## Hf4Zr2TiCrN4 (Imm2)
PET-OMat-S (machine-learned potential) results
bulk modulus B0: 186 GPa

## Ir10MoTa (C2/m)
GGA-PBEsol results
computed band gap: 0.00 eV

## BGaInP3 (P3m1)
GGA-PBEsol results
remark: without LO-TO splitting
maximum zone-center phonon frequency (no LO-TO splitting): 722 cm-1

## Ba3MoO6 (C2/m), +1% (010) biaxial strain
GGA-PBEsol results
remark: without LO-TO splitting
maximum zone-center phonon frequency (no LO-TO splitting): 741 cm-1